{"compound": "Si", "system": "pair made of H in an interstitial position and substitutional Sn, charge -1, C3v symmetry, local vibrational mode: the highest of 2, mainly a stretch of Si-H", "method": "RPBE at r2SCAN's lattice", "remark": "rough, as the stretch pulls hard on its neighbours", "harmonic frequency calculated in the 64-atom host supercell with one k-point [cm⁻¹]": 1318}